Computed values

## Al4Ba (I4/mmm, No. 139), under biaxial strain of +1.5% in the (001) plane
PBEsol+D3 results
density of states within about 0.2 eV of the Fermi energy: 0.295 states/eV per atom
strain energy: 3.191 meV atom⁻¹
average in-plane stress (σxx + σyy)/2 (tensile > 0): 1.414 GPa